Compound & Space group & Method & Volume [Å³ per atom] \\
\hline
Y2BiO2 & I4/mmm & r2SCAN & 20.2 \\